Crystal; Symmetry; System; Method; Remark; Result
monoclinic HfO2; P21/c; interstitial Hf, net spin 0 μB at charge 0 and 1 μB at charge -1; DD-r2SCAN; "a lower electronic state was found; such values missed their lab check"; vertical photoionization energy for electron emission from charge state -1 1.63 eV
amorphous 10:1:1 indium-gallium-zinc oxide; -; "O atom (neighbours Ga at 1.83 Å (which has 3 O), In at 2.16 Å (5 O), In at 2.29 Å (5 O); 2.95 Å from the defect) at an O vacancy (charge +1; the missing O was bonded to 3 In and 1 Ga; nearest metals Ga at 1.9 Å, In at 2.3 Å, In at 2.5 Å, In at 2.8 Å and In at 3.5 Å)"; LAK on r2SCAN geometries; "not checked against measurements; a learned potential made the glass; this form is never the stable one in HSE06"; "¹⁷O isotropic hyperfine coupling constant -42.8 MHz; oxygen-17 principal hyperfine parameter A of smallest magnitude -30.7 MHz; intermediate-magnitude principal component of the oxygen-17 hyperfine interaction -31.0 MHz; ¹⁷O hyperfine principal value (largest in magnitude) -66.6 MHz"
phosphosilicate glass (P/Si molar ratio 0.125, simulated as Si32P4O74); -; reaction Si-O + HCl → Si-Cl + H-O of one molecule with one Si-O bond, lowest among the bonds of this kind examined; PBE0-D3(BJ) on r2SCAN+rVV10 geometries; "barely checked against measurements; the glass is a bond-switching model; probably about 0.2 eV too low, to judge by coupled cluster on molecules"; energy of the transition state with respect to the separated reactants (free molecule and glass) 0.64 eV
Ge-doped polar orthorhombic Hf0.5Zr0.5O2 (Pca2₁) with Ge on 6.25% of cation sites; -; (001) layer under equibiaxial strain of -2%, one Hf15Zr15Ge2O64 special quasi-random cell, domain-wall-free switching with interchange of spacer and polar sublayers; LDA; not checked against measurements; "energy barrier to polarisation reversal, ΔEb 35.3 meV per formula unit; relative energy of the reversed state (initial state = 0, dopants not redistributed) 0.5 meV per formula unit; spontaneous polarization Ps (half the switched charge along c) 55.0 μC/cm2"
α-quartz SiO2; -; Hf_Si-O_i pair, charge 0, atom: O with 1 O at 1.54 Å, 1 Hf at 2.05 Å and 1 Si at 2.08 Å, part of the defect; r2SCAN ΔSCF; such values missed their lab check; initial-state contribution to the O 1s core-level shift relative to the perfect crystal 1.61 eV
amorphous 1:3:6 indium-gallium-zinc oxide; -; "O atom (bonded to 2 Ga and 2 Zn; to 2 Ga and 1 Zn without the defect; 2.48 Å from the defect) at interstitial H (charge -1; as H on metal; nearest metals Ga at 1.7 Å, Zn at 1.8 Å, Ga at 2.2 Å, Ga at 2.6 Å and In at 3.5 Å)"; LAK on r2SCAN geometries; "such values missed their lab check; a learned potential made the glass; usually not the lowest form at this charge"; ¹⁷O quadrupole coupling constant (C_Q) 2.54 MHz
3-layer stack of α-In2Se3 (fourfold side down) in AbBcA BcCaB CaAbC stacking; -; stacking listed bottom to top, anions in uppercase; r2SCAN+rVV10; "not checked against measurements; rough, as the gap is nearly or fully closed"; "interlayer binding energy Eb per interface 16.69 meV/Å^2; potential step (top vacuum minus bottom vacuum) -2975.7 mV; P_2D (out of plane, positive upward) -26.347 pC/m"
bulk solid phase of MnCl2; R-3m; etch reaction MnCl2(s) + 2 NH3(g) → MnCl2(NH3)2(g); HSE06-D3(BJ)//r2SCAN+rVV10; only r2SCAN+rVV10 has a lab check's verdict; overall reaction energy per atom removed 0.43 eV
amorphous InGaZnO4 (cooled at 270 K/ps); -; Zn atom (bonded to 4 O at 1.90 to 2.07 Å), defect-free, quenched sample 1; r2SCAN with semicore states; "such values missed their lab check; a learned potential made the glass"; zinc-67 quadrupolar coupling C_Q -25.4 MHz
gas-phase protolysis Ru(C2H5)Cp(CO)2 + HCOOH → Ru(C2H5)(HCOO)(CO)2 + CpH; -; -; ωB97M-V//ωB97X-D3(BJ) (ωB97X-V for some structures); this method missed its lab check on activation energies; enthalpy of the singlet transition state relative to the separated reactants at 298 K 139.6 kJ mol⁻¹
Cl/monolayer WSe2 (freestanding); -; coverage of 0.66 nm⁻²; HSE06-D3//r2SCAN+rVV10; not checked against measurements; "adsorption energy, defined as E(adsorbate/surface) − E(surface) − E(free adsorbate) -0.95 eV; binding energy relative to ½ Cl2 (negative = more stable than ½ Cl2) 0.36 eV"
CH3O adlayer on the Al/Ir-terminated IrAl(110) surface; -; 1.02 nm² of surface per periodic cell; optB88-vdW//rev-vdW-DF2; "not checked against measurements; the surface itself rearranges"; "Ē_f per adsorbate (θ = 6.8 nm⁻², zero of energy: CH4(g), H2O(g), H2(g)) 0.26 eV; Ē_f per adsorbate (θ = 7.8 nm⁻², zero of energy: CH4(g), H2O(g), H2(g)) 0.31 eV; Ē_f per adsorbate (θ = 8.8 nm⁻², zero of energy: CH4(g), H2O(g), H2(g)) 0.29 eV; Ē_f per adsorbate (θ = 9.8 nm⁻², zero of energy: CH4(g), H2O(g), H2(g)) 0.44 eV; Ē_f per adsorbate (θ = 11.7 nm⁻², zero of energy: CH4(g), H2O(g), H2(g)) 0.60 eV"